Ga<sub>2</sub>InTeSe<sub>2</sub>, 2D form, +3% in-plane uniaxial strain perpendicular to the shortest lattice vector, other dimensions fixed | HSE06@PBE | calculated energy band gap 1.71 eV
BeNaKGeI<sub>6</sub> [#146] | revM06 | calculated energy band gap 5.29 eV
HfZr3O8 [I-42m], +1.5% biaxial strain in the (100) plane | HSE06 | calculated energy band gap 5.65 eV
10H-ZnS [P63mc], +2.25% shear strain between [11-20] and [1-100] | GW (G0W0@r2SCAN) (remark: doubtful: the k-mesh, or the interpolation on it, may be too coarse) | calculated energy band gap 3.54 eV [experiment: unstrained ZnS (β (cubic)): band gap 3.6 eV (direct)]